Simulation summary

1. Ag₄Hg₂Si₂Te₅Se₃ in P1, triclinic: r²SCANh+SOC ΔH_mix relative to Ag₂HgSiTe₄ (Pmn21) and Ag₂HgSiSe₄ (Pmn21) 9.031 meV atom⁻¹